Calculated properties

With r2SCAN+rVV10, we obtain for Bi$_{5}$La$_{3}$Li (P6$_{3}$/mcm, hexagonal) a net moment of 0.00 μB/atom.
With hybrid DFT (HSE06), we obtain for SrPb2F6 (Immm) a net moment of 0.00 μB/atom.
Calculations on Ga$_{2}$PbSb$_{2}$O$_{7}$ (R32, rhombohedral) with DFT (r2SCAN) yield a net moment of 0.00 μB/atom.
With r2SCAN+rVV10, we obtain for tantalum oxytrifluoride (Cmcm, orthorhombic) a net moment of 0.00 μB/atom.
Calculations on MgThGe (Pnma, orthorhombic) with DFT (r2SCAN) yield a net moment of 0.00 μB/atom.
With r2SCAN+rVV10, we obtain for Zr$_{3}$S$_{4}$ (Pm$\bar{3}$m, cubic) a net moment of 0.00 μB/atom.
With r2SCAN+rVV10, we obtain for YBrF$_{2}$ (R$\bar{3}$m, rhombohedral) a net moment of 0.00 μB/atom.
Calculations on SrSb$_{3}$ (Pm$\bar{3}$m, cubic) with r2SCAN+rVV10 yield a net moment of 0.00 μB/atom.